Calculated properties

| compound | space group | theory | compression modulus [GPa] | experiment |
|---|---|---|---|---|
| Zn<sub>6</sub>SeTe<sub>5</sub> | C2 | SevenNet-0+D3(BJ) (machine-learned potential) | 50 | - |
| AgCuIn4 | I422 | PBE | 57 | - |
| Sc2VN3 | P-3m1 | PBE | 233 | - |
| Cd<sub>2</sub>Zn<sub>2</sub>SnGeO<sub>8</sub> | Pmm2 | PBEsol | 149 | - |
| TiW3Fe8 | P3m1 | EAM (force field) | 232 | - |
| Si<sub>3</sub>Ge<sub>2</sub>C<sub>3</sub> | Fmm2 | WC | 159 | - |
| GaSb | - | PBE+D3 | 48 | bulk modulus = 57.92 GPa |
| Zr3C2 | R-3c | SevenNet-l3i5 (machine-learned potential) | 185 | - |